Computed values

We ran PET-MAD-S 1.6 (machine-learned potential) on the Zr2VN2(1 1 0) surface (space group C2/m) (12.3 Å thick film) and found that its surface energy is 2.60 J/m2.
When the Sr5S4Se(1 0 0) surface (space group C2/m) (18.4 Å thick film) is calculated with MACE-MPA-0 (machine-learned potential), the surface energy is 1.03 J/m2.
We ran DFT-r2SCAN on the TaMoO4(1 0 0) surface (space group I4_1md) (3.4 Å thick film) and found that its surface energy is 1.51 J/m2.
We ran N12 on the (110) surface of Cs4TlCl5 (space group I4) (22.7 Å film) (remark: doubtful: it includes the strain energy of another functional's geometry) and found that its surface energy is 0.11 J/m2.
We ran HISS on the VWSn(1 0 1) surface (space group I4/mmm) (9.4 Å thick film) (remark: doubtful: it includes the strain energy of another functional's geometry) and found that its surface energy is 2.15 J/m2.
When the Ti2VC(11-20) surface (space group P6_3/mmc) (4.4 Å thick film) is calculated with r²SCAN+rVV10, the surface energy is 2.58 J/m2.
When the BaSrSbI(11-20) surface (space group R3m) (4.9 Å thick film) is calculated with SevenNet-0 (machine-learned potential), the surface energy is 0.36 J/m2.
We ran HISS on the Sc2RuZn2(1 1 0) surface (space group I4/mmm) (4.5 Å thick film) (remark: doubtful: it includes the strain energy of another functional's geometry) and found that its surface energy is 1.52 J/m2.
When the (110) surface of Mo5Ag (space group C2/m) (7.7 Å film) is calculated with BEEF-vdW (remark: doubtful: it includes the strain energy of another functional's geometry), the surface energy is 2.56 J/m2.
When the Mg4Ag3Sn(11-20) surface (space group R-3m) (4.7 Å thick film) is calculated with DFT-PBEsol, the surface energy is 0.76 J/m2.
When the Ca2SnTe3(11-20) surface (space group P-3m1) (11.1 Å thick film) is calculated with DFT-PBEsol, the surface energy is 0.58 J/m2.
We ran DFT-r2SCAN on the Hf2PdH2(1 0 1) surface (space group I4/mmm) (12.2 Å thick film) and found that its surface energy is 1.97 J/m2.